Calculated properties

free-standing Hf$_{0.5}$Zr$_{0.5}$O$_{2}$ slab (parent phase: polar orthorhombic Pca21, orientation: (111), cation layers: 10), P$_{s}$ along c, interleaved Hf and Zr atomic layers, each surface carrying 4 H$_{2}$O and the positive one donating 1 H⁺ to the negative one, counts per 45 Å² cell by r2SCAN+rVV10 (remark: not checked against measurements) => ⟨d$_{M}$–O⟩ for μ_3-O at the negative polar surface 2.12 Å, average Bader charge of 3-fold cation-coordinated oxygen at the negatively polarized surface -1.32 e, ⟨d$_{M}$–O⟩ for μ_4-O at the negative polar surface 2.17 Å, average Bader charge of 4-fold cation-coordinated oxygen at the negatively polarized surface -1.34 e, d$_{avg}$(OH–cation) for 1-coordinate OH at the negative polar surface 2.19 Å, mean Bader charge on OH bonded to 1 cation at the negative polar face -0.69 e